Calculated properties

Formula, System, Functional, Remark, "lg θ_eq for molecular adsorption at 250 °C, with no reactions considered"
amorphous HfO2 with a surface F density of 6.7 nm⁻², "tetrakis(ethylmethylamido)hafnium adsorbed, supercell area 1.19 nm², p_gas = 10 Pa", transition-state theory on ωB97M-V//r2SCAN+rVV10, not checked against measurements; crowded by its periodic images; one patch of a glass that a learned potential made; the slab has a lower form, 0.0